Computed values

crystal & symmetry & functional & result \\
\hline
Sc4NiAg3 & P4/mmm & r2SCAN & shear modulus of elasticity 33.7 GPa; Young's modulus 90.3 GPa; ν 0.34; density 6.21 g cm⁻³; bulk modulus B 94.7 GPa; elastic anisotropy index Aᵁ 0.63 \\
Zr$_2$Mn$_2$In & #65 & r2SCAN & spectral reflectance R(λ) at 450 nm 52 %; spectral reflectance R(λ) at 550 nm 54 %; spectral reflectance R(λ) at 633 nm 56 %; spectral reflectance R(λ) at 650 nm 57 % \\
Fe2Mo2O7(SeO3)2·H2O & C2/c & r2SCAN+U & bulk modulus B 49 GPa \\
ErNi4B & P6/mmm & r2SCAN & Re ε$_r$ at 633 nm wavelength -5.5; ε$_2$ at 633 nm 27 \\
Ca4Al2(CO3)(OH)12·5H2O & P1 & r2SCAN+rVV10 & bulk modulus B 47 GPa \\
Li$_6$CaI$_8$ & #225 & r2SCAN+rVV10 & energy separation between the two highest valence bands 0.00 eV \\
MnTi$_6$S$_{12}$ & #12 & r2SCAN & Bader volume averaged over Mn sites 10.9 Å³; Bader volume averaged over Ti sites 8.9 Å³; Bader volume averaged over S sites 24.9 Å³ \\
CaAgSi & #44 & r2SCAN & average Ca Bader charge 1.37 e; average Ag Bader charge -0.68 e; average Si Bader charge -0.70 e \\